Computed values

| crystal | system | functional | I-H distance (bond that the reaction breaks) [Å] | I-H Mayer bond order (bond that the reaction breaks) | Nb-I distance (bond that the reaction forms) [Å] | Nb-I Mayer bond order (bond that the reaction forms) | Nb-H distance (bond that the reaction forms) [Å] | Nb-H Mayer bond order (bond that the reaction forms) |
|---|---|---|---|---|---|---|---|---|
| reactant complex of the gas-phase oxidative addition NbCp(CO)3 + HI → NbHCpI(CO)3 | spin-zero state | ωB97X-D3(BJ) | 1.62 | 0.93 | 2.83 | 0.57 | 3.64 | 0.02 |